the fourth intermediate in the aqueous cleavage of the Si-N bond of Si(NHSiH3)(NH2)2-NH2 (a cluster model of silicon nitride) by HF with H3PO4, 3 further explicit waters, etchant at 1 mol/L, its parts already together, associative path; at this point: adduct
functional: ωB97M-V/SMD//B3LYP-D4
Si-N Wiberg bond order (bond to the leaving group): 0.54
IAO atomic charge at the Si centre: 1.79 e
leaving N atom charge (IAO): -0.79 e
Wiberg bond order (WBO) of the new silicon–fluorine bond: 0.47

H/Cu(111) at a coverage of 13.7 atoms/nm², recoil ejection of CuH from the surface, kick along the outward normal to the entire CuH group with the ligands it shares with neighbours, 9 Cu–Cu, 2 Cu–H and 2 H–Cu surface bonds, Cu 0.79 Å beneath the top atom, cell area 0.66 nm², 0 K
functional: RPBE on r²SCAN geometries
remark: the same calculation in r2SCAN missed its lab check on differences between elements' cohesive energies
energy cost of removing a neutral CuH group with both fragment and surface held rigid: 3.78 eV

bare W(110), N atom (bonded to 2 C and Ta, and to W of the surface; one of 3 alike) of intact adsorbed Ta(NMe2)5, coverage 0.88 per nm²
functional: RPBE ΔSCF on r²SCAN+rVV10 geometries
remark: not checked against measurements; partly dissociated, with a bond stretched by over 18%; at best metastable, as a reacted form is lower
core-level N 1s binding-energy shift (relative to N bonded to 2 C and Ta in gaseous Ta(NMe2)5, a mean over 5 such atoms, after adding the adsorbate-free surface's work function): 0.41 eV

freestanding (100)-oriented nonpolar Pbcn ZrO2 thin film with a thickness of 6 cation layers, top and bottom surfaces each with 1 HF added per 29 Å², Miller indices of the 5.0 × 5.6 × 5.2 Å cell
functional: PBEsol on r²SCAN+rVV10 geometries
remark: not checked against measurements; the Pbcn crystal isn't quite a minimum; sensitive to the arrangement of H
unsigned vacuum potential jump ΔV_vac between opposite faces: 0.00 eV